{"compound": "a-Al0.51Mg0.49O1.255", "method": "r²SCAN+rVV10", "remark": "a learned potential made the glass; this method failed its lab check; its conductivities tend to be low", "Allen-Feldman thermal conductivity (600 K) [W/(m K)]": 1.78}
{"compound": "a-Si0.88P0.12O2.06", "method": "r²SCAN+rVV10", "remark": "a learned potential made the glass; this method failed its lab check; its conductivities tend to be low", "Allen-Feldman thermal conductivity (100 K) [W/(m K)]": 0.468, "Allen-Feldman thermal conductivity (150 K) [W/(m K)]": 0.650, "Allen-Feldman thermal conductivity (200 K) [W/(m K)]": 0.777, "Allen-Feldman thermal conductivity (250 K) [W/(m K)]": 0.870, "Allen-Feldman thermal conductivity (400 K) [W/(m K)]": 1.04, "Allen-Feldman thermal conductivity (500 K) [W/(m K)]": 1.10}
{"compound": "amorphous In58Sn33Ga9 oxide", "method": "r²SCAN+rVV10", "remark": "a learned potential made the glass; this method failed its lab check; its conductivities tend to be low", "Allen-Feldman thermal conductivity (100 K) [W/(m K)]": 0.437, "Allen-Feldman thermal conductivity (150 K) [W/(m K)]": 0.576, "Allen-Feldman thermal conductivity (200 K) [W/(m K)]": 0.673, "Allen-Feldman thermal conductivity (250 K) [W/(m K)]": 0.741, "Allen-Feldman thermal conductivity (400 K) [W/(m K)]": 0.845, "Allen-Feldman thermal conductivity (500 K) [W/(m K)]": 0.876}
{"compound": "amorphous hafnium scandium oxynitride (Sc/(Hf+Sc) = 0.09, N/(N+O) = 0.29)", "method": "r²SCAN+rVV10", "remark": "a learned potential made the glass; this method failed its lab check; its conductivities tend to be low", "Allen-Feldman thermal conductivity (100 K) [W/(m K)]": 0.408, "Allen-Feldman thermal conductivity (150 K) [W/(m K)]": 0.559, "Allen-Feldman thermal conductivity (200 K) [W/(m K)]": 0.677, "Allen-Feldman thermal conductivity (250 K) [W/(m K)]": 0.765, "Allen-Feldman thermal conductivity (400 K) [W/(m K)]": 0.909, "Allen-Feldman thermal conductivity (500 K) [W/(m K)]": 0.953}
{"compound": "amorphous aluminum magnesium oxynitride (Mg/(Al+Mg) = 0.1, N/(N+O) = 0.5)", "method": "r²SCAN+rVV10", "remark": "a learned potential made the glass; this method failed its lab check; its conductivities tend to be low", "Allen-Feldman thermal conductivity (100 K) [W/(m K)]": 0.576, "Allen-Feldman thermal conductivity (150 K) [W/(m K)]": 0.921, "Allen-Feldman thermal conductivity (200 K) [W/(m K)]": 1.18, "Allen-Feldman thermal conductivity (250 K) [W/(m K)]": 1.37, "Allen-Feldman thermal conductivity (400 K) [W/(m K)]": 1.68, "Allen-Feldman thermal conductivity (500 K) [W/(m K)]": 1.78}
{"compound": "a-Ge0.31As0.14Se0.55", "method": "r²SCAN+rVV10", "remark": "a learned potential made the glass; this method failed its lab check; its conductivities tend to be low", "Allen-Feldman thermal conductivity (100 K) [W/(m K)]": 0.149, "Allen-Feldman thermal conductivity (150 K) [W/(m K)]": 0.160, "Allen-Feldman thermal conductivity (200 K) [W/(m K)]": 0.164, "Allen-Feldman thermal conductivity (250 K) [W/(m K)]": 0.167, "Allen-Feldman thermal conductivity (400 K) [W/(m K)]": 0.169, "Allen-Feldman thermal conductivity (500 K) [W/(m K)]": 0.170}
{"compound": "amorphous silicon aluminum oxynitride (Al/(Si+Al) = 0.37, N/(N+O) = 0.19)", "method": "r²SCAN+rVV10", "remark": "a learned potential made the glass; this method failed its lab check; its conductivities tend to be low", "Allen-Feldman thermal conductivity (100 K) [W/(m K)]": 0.464, "Allen-Feldman thermal conductivity (150 K) [W/(m K)]": 0.695, "Allen-Feldman thermal conductivity (200 K) [W/(m K)]": 0.864, "Allen-Feldman thermal conductivity (250 K) [W/(m K)]": 0.987, "Allen-Feldman thermal conductivity (400 K) [W/(m K)]": 1.20, "Allen-Feldman thermal conductivity (500 K) [W/(m K)]": 1.28}
{"compound": "a-Zn0.52Ga0.48O1.24", "method": "r²SCAN+rVV10", "remark": "a learned potential made the glass; this method failed its lab check; its conductivities tend to be low", "Allen-Feldman thermal conductivity (100 K) [W/(m K)]": 0.475, "Allen-Feldman thermal conductivity (150 K) [W/(m K)]": 0.606, "Allen-Feldman thermal conductivity (200 K) [W/(m K)]": 0.690, "Allen-Feldman thermal conductivity (250 K) [W/(m K)]": 0.747, "Allen-Feldman thermal conductivity (400 K) [W/(m K)]": 0.836, "Allen-Feldman thermal conductivity (500 K) [W/(m K)]": 0.863}
{"compound": "amorphous hafnium aluminum oxynitride (Al/(Hf+Al) = 0.1, N/(N+O) = 0.14)", "method": "r²SCAN+rVV10", "remark": "a learned potential made the glass; this method failed its lab check; its conductivities tend to be low", "Allen-Feldman thermal conductivity (100 K) [W/(m K)]": 0.390, "Allen-Feldman thermal conductivity (150 K) [W/(m K)]": 0.537, "Allen-Feldman thermal conductivity (200 K) [W/(m K)]": 0.653, "Allen-Feldman thermal conductivity (250 K) [W/(m K)]": 0.740, "Allen-Feldman thermal conductivity (400 K) [W/(m K)]": 0.885, "Allen-Feldman thermal conductivity (500 K) [W/(m K)]": 0.931}
{"compound": "a-Nb0.19Ti0.12Ta0.06Te0.63O2.125", "method": "r²SCAN+rVV10", "remark": "a learned potential made the glass; this method failed its lab check; its conductivities tend to be low", "Allen-Feldman thermal conductivity (100 K) [W/(m K)]": 0.340, "Allen-Feldman thermal conductivity (150 K) [W/(m K)]": 0.451, "Allen-Feldman thermal conductivity (200 K) [W/(m K)]": 0.529, "Allen-Feldman thermal conductivity (250 K) [W/(m K)]": 0.585, "Allen-Feldman thermal conductivity (400 K) [W/(m K)]": 0.677, "Allen-Feldman thermal conductivity (500 K) [W/(m K)]": 0.707}
{"compound": "amorphous La79Zr21 oxide", "method": "r²SCAN+rVV10", "remark": "a learned potential made the glass; this method failed its lab check; its conductivities tend to be low", "Allen-Feldman thermal conductivity (100 K) [W/(m K)]": 0.429, "Allen-Feldman thermal conductivity (150 K) [W/(m K)]": 0.562, "Allen-Feldman thermal conductivity (200 K) [W/(m K)]": 0.648, "Allen-Feldman thermal conductivity (250 K) [W/(m K)]": 0.703, "Allen-Feldman thermal conductivity (400 K) [W/(m K)]": 0.782, "Allen-Feldman thermal conductivity (500 K) [W/(m K)]": 0.804}
{"compound": "a-Si0.23Sb0.05Te0.1S0.62", "method": "r²SCAN+rVV10", "remark": "a learned potential made the glass; this method failed its lab check; its conductivities tend to be low", "Allen-Feldman thermal conductivity (100 K) [W/(m K)]": 0.135, "Allen-Feldman thermal conductivity (150 K) [W/(m K)]": 0.150, "Allen-Feldman thermal conductivity (200 K) [W/(m K)]": 0.159, "Allen-Feldman thermal conductivity (250 K) [W/(m K)]": 0.164, "Allen-Feldman thermal conductivity (400 K) [W/(m K)]": 0.172, "Allen-Feldman thermal conductivity (500 K) [W/(m K)]": 0.174}
{"compound": "a-In0.42Sn0.27Ge0.18Zr0.13O1.79", "method": "r²SCAN+rVV10", "remark": "a learned potential made the glass; this method failed its lab check; its conductivities tend to be low", "Allen-Feldman thermal conductivity (100 K) [W/(m K)]": 0.431, "Allen-Feldman thermal conductivity (150 K) [W/(m K)]": 0.570, "Allen-Feldman thermal conductivity (200 K) [W/(m K)]": 0.666, "Allen-Feldman thermal conductivity (250 K) [W/(m K)]": 0.732, "Allen-Feldman thermal conductivity (400 K) [W/(m K)]": 0.836, "Allen-Feldman thermal conductivity (500 K) [W/(m K)]": 0.868}
{"compound": "amorphous Ta51Si35Hf14 oxide", "method": "r²SCAN+rVV10", "remark": "a learned potential made the glass; the cells have voids; this method failed its lab check; its conductivities tend to be low", "Allen-Feldman thermal conductivity (600 K) [W/(m K)]": 0.716}
{"compound": "amorphous Si60La24B16 oxide", "method": "r²SCAN+rVV10", "remark": "a learned potential made the glass; this method failed its lab check; its conductivities tend to be low", "Allen-Feldman thermal conductivity (600 K) [W/(m K)]": 0.767}
{"compound": "amorphous hafnium silicon aluminum oxynitride (Si/(Hf+Si+Al) = 0.19, Al/(Hf+Si+Al) = 0.07, N/(N+O) = 0.48)", "method": "r²SCAN+rVV10", "remark": "a learned potential made the glass; this method failed its lab check; its conductivities tend to be low", "Allen-Feldman thermal conductivity (600 K) [W/(m K)]": 0.884}
{"compound": "amorphous aluminum magnesium boron oxynitride (Mg/(Al+Mg+B) = 0.23, B/(Al+Mg+B) = 0.09, N/(N+O) = 0.09)", "method": "r²SCAN+rVV10", "remark": "a learned potential made the glass; this method failed its lab check; its conductivities tend to be low", "Allen-Feldman thermal conductivity (100 K) [W/(m K)]": 0.559, "Allen-Feldman thermal conductivity (150 K) [W/(m K)]": 0.870, "Allen-Feldman thermal conductivity (200 K) [W/(m K)]": 1.10, "Allen-Feldman thermal conductivity (250 K) [W/(m K)]": 1.26, "Allen-Feldman thermal conductivity (400 K) [W/(m K)]": 1.53, "Allen-Feldman thermal conductivity (500 K) [W/(m K)]": 1.62}
{"compound": "a-Sn0.08Ge0.41As0.2Te0.31", "method": "r²SCAN+rVV10", "remark": "a learned potential made the glass; this method failed its lab check; its conductivities tend to be low", "Allen-Feldman thermal conductivity (100 K) [W/(m K)]": 0.166, "Allen-Feldman thermal conductivity (150 K) [W/(m K)]": 0.175, "Allen-Feldman thermal conductivity (200 K) [W/(m K)]": 0.179, "Allen-Feldman thermal conductivity (250 K) [W/(m K)]": 0.181, "Allen-Feldman thermal conductivity (400 K) [W/(m K)]": 0.183, "Allen-Feldman thermal conductivity (500 K) [W/(m K)]": 0.184}
{"compound": "amorphous Ge44Sb20S36", "method": "r²SCAN+rVV10", "remark": "a learned potential made the glass; this method failed its lab check; its conductivities tend to be low", "Allen-Feldman thermal conductivity (100 K) [W/(m K)]": 0.181, "Allen-Feldman thermal conductivity (150 K) [W/(m K)]": 0.197, "Allen-Feldman thermal conductivity (200 K) [W/(m K)]": 0.204, "Allen-Feldman thermal conductivity (250 K) [W/(m K)]": 0.208, "Allen-Feldman thermal conductivity (400 K) [W/(m K)]": 0.212, "Allen-Feldman thermal conductivity (500 K) [W/(m K)]": 0.213}
{"compound": "a-Hf0.89Ta0.11O2.06", "method": "r²SCAN+rVV10", "remark": "a learned potential made the glass; this method failed its lab check; its conductivities tend to be low", "Allen-Feldman thermal conductivity (100 K) [W/(m K)]": 0.410, "Allen-Feldman thermal conductivity (150 K) [W/(m K)]": 0.568, "Allen-Feldman thermal conductivity (200 K) [W/(m K)]": 0.690, "Allen-Feldman thermal conductivity (250 K) [W/(m K)]": 0.781, "Allen-Feldman thermal conductivity (400 K) [W/(m K)]": 0.930, "Allen-Feldman thermal conductivity (500 K) [W/(m K)]": 0.976}
{"compound": "a-Si-H-C (34 at.% H and 5 at.% C, balance Si, density 2.059 g/cm³)", "method": "r²SCAN+rVV10", "remark": "a learned potential made the glass; the alloy has partly unmixed; this method failed its lab check; its conductivities tend to be low", "Allen-Feldman thermal conductivity (100 K) [W/(m K)]": 0.354, "Allen-Feldman thermal conductivity (150 K) [W/(m K)]": 0.451, "Allen-Feldman thermal conductivity (200 K) [W/(m K)]": 0.507, "Allen-Feldman thermal conductivity (250 K) [W/(m K)]": 0.541, "Allen-Feldman thermal conductivity (400 K) [W/(m K)]": 0.586, "Allen-Feldman thermal conductivity (500 K) [W/(m K)]": 0.599}
{"compound": "a-Si-H-C (20 at.% H and 13 at.% C, balance Si, density 2.402 g/cm³)", "method": "r²SCAN+rVV10", "remark": "a learned potential made the glass; the alloy has partly unmixed; this method failed its lab check; its conductivities tend to be low", "Allen-Feldman thermal conductivity (600 K) [W/(m K)]": 0.708}
{"compound": "amorphous Hf47Zr40Ti13 oxide", "method": "r²SCAN+rVV10", "remark": "a learned potential made the glass; this method failed its lab check; its conductivities tend to be low", "Allen-Feldman thermal conductivity (100 K) [W/(m K)]": 0.434, "Allen-Feldman thermal conductivity (150 K) [W/(m K)]": 0.627, "Allen-Feldman thermal conductivity (200 K) [W/(m K)]": 0.773, "Allen-Feldman thermal conductivity (250 K) [W/(m K)]": 0.878, "Allen-Feldman thermal conductivity (400 K) [W/(m K)]": 1.05, "Allen-Feldman thermal conductivity (500 K) [W/(m K)]": 1.10}
{"compound": "a-Ge0.14Sb0.2Se0.5S0.16", "method": "r²SCAN+rVV10", "remark": "a learned potential made the glass; this method failed its lab check; its conductivities tend to be low", "Allen-Feldman thermal conductivity (100 K) [W/(m K)]": 0.136, "Allen-Feldman thermal conductivity (150 K) [W/(m K)]": 0.144, "Allen-Feldman thermal conductivity (200 K) [W/(m K)]": 0.148, "Allen-Feldman thermal conductivity (250 K) [W/(m K)]": 0.150, "Allen-Feldman thermal conductivity (400 K) [W/(m K)]": 0.152, "Allen-Feldman thermal conductivity (500 K) [W/(m K)]": 0.153}
{"compound": "a-Ta0.61Nb0.17Bi0.11Ge0.11O2.335", "method": "r²SCAN+rVV10", "remark": "a learned potential made the glass; this method failed its lab check; its conductivities tend to be low", "Allen-Feldman thermal conductivity (600 K) [W/(m K)]": 0.756}
{"compound": "a-Ge0.12As0.31Sb0.09Se0.48", "method": "r²SCAN+rVV10", "remark": "a learned potential made the glass; this method failed its lab check; its conductivities tend to be low", "Allen-Feldman thermal conductivity (100 K) [W/(m K)]": 0.131, "Allen-Feldman thermal conductivity (150 K) [W/(m K)]": 0.138, "Allen-Feldman thermal conductivity (200 K) [W/(m K)]": 0.142, "Allen-Feldman thermal conductivity (250 K) [W/(m K)]": 0.143, "Allen-Feldman thermal conductivity (400 K) [W/(m K)]": 0.145, "Allen-Feldman thermal conductivity (500 K) [W/(m K)]": 0.146}
{"compound": "a-Ge0.29As0.34S0.37", "method": "r²SCAN+rVV10", "remark": "a learned potential made the glass; this method failed its lab check; its conductivities tend to be low", "Allen-Feldman thermal conductivity (100 K) [W/(m K)]": 0.164, "Allen-Feldman thermal conductivity (150 K) [W/(m K)]": 0.180, "Allen-Feldman thermal conductivity (200 K) [W/(m K)]": 0.187, "Allen-Feldman thermal conductivity (250 K) [W/(m K)]": 0.191, "Allen-Feldman thermal conductivity (400 K) [W/(m K)]": 0.196, "Allen-Feldman thermal conductivity (500 K) [W/(m K)]": 0.198}
{"compound": "a-In0.79Sn0.13Ga0.08Ox", "method": "r²SCAN+rVV10", "remark": "a learned potential made the glass; this method failed its lab check; its conductivities tend to be low", "Allen-Feldman thermal conductivity (100 K) [W/(m K)]": 0.449, "Allen-Feldman thermal conductivity (150 K) [W/(m K)]": 0.591, "Allen-Feldman thermal conductivity (200 K) [W/(m K)]": 0.689, "Allen-Feldman thermal conductivity (250 K) [W/(m K)]": 0.756, "Allen-Feldman thermal conductivity (400 K) [W/(m K)]": 0.856, "Allen-Feldman thermal conductivity (500 K) [W/(m K)]": 0.886}
{"compound": "amorphous silicon magnesium oxynitride (Mg/(Si+Mg) = 0.13, N/(N+O) = 0.66)", "method": "r²SCAN+rVV10", "remark": "a learned potential made the glass; this method failed its lab check; its conductivities tend to be low", "Allen-Feldman thermal conductivity (100 K) [W/(m K)]": 0.482, "Allen-Feldman thermal conductivity (150 K) [W/(m K)]": 0.761, "Allen-Feldman thermal conductivity (200 K) [W/(m K)]": 0.972, "Allen-Feldman thermal conductivity (250 K) [W/(m K)]": 1.13, "Allen-Feldman thermal conductivity (400 K) [W/(m K)]": 1.40, "Allen-Feldman thermal conductivity (500 K) [W/(m K)]": 1.50}
{"compound": "amorphous Ga65Zn35 oxide", "method": "r²SCAN+rVV10", "remark": "a learned potential made the glass; this method failed its lab check; its conductivities tend to be low", "Allen-Feldman thermal conductivity (100 K) [W/(m K)]": 0.488, "Allen-Feldman thermal conductivity (150 K) [W/(m K)]": 0.632, "Allen-Feldman thermal conductivity (200 K) [W/(m K)]": 0.725, "Allen-Feldman thermal conductivity (250 K) [W/(m K)]": 0.788, "Allen-Feldman thermal conductivity (400 K) [W/(m K)]": 0.887, "Allen-Feldman thermal conductivity (500 K) [W/(m K)]": 0.917}
{"compound": "amorphous silicon calcium oxynitride (Ca/(Si+Ca) = 0.32, N/(N+O) = 0.23)", "method": "r²SCAN+rVV10", "remark": "a learned potential made the glass; this method failed its lab check; its conductivities tend to be low", "Allen-Feldman thermal conductivity (100 K) [W/(m K)]": 0.447, "Allen-Feldman thermal conductivity (150 K) [W/(m K)]": 0.623, "Allen-Feldman thermal conductivity (200 K) [W/(m K)]": 0.743, "Allen-Feldman thermal conductivity (250 K) [W/(m K)]": 0.828, "Allen-Feldman thermal conductivity (400 K) [W/(m K)]": 0.974, "Allen-Feldman thermal conductivity (500 K) [W/(m K)]": 1.03}
{"compound": "a-Ti0.54Bi0.46O1.77", "method": "r²SCAN+rVV10", "remark": "a learned potential made the glass; this method failed its lab check; its conductivities tend to be low", "Allen-Feldman thermal conductivity (100 K) [W/(m K)]": 0.343, "Allen-Feldman thermal conductivity (150 K) [W/(m K)]": 0.491, "Allen-Feldman thermal conductivity (200 K) [W/(m K)]": 0.601, "Allen-Feldman thermal conductivity (250 K) [W/(m K)]": 0.680, "Allen-Feldman thermal conductivity (400 K) [W/(m K)]": 0.806, "Allen-Feldman thermal conductivity (500 K) [W/(m K)]": 0.845}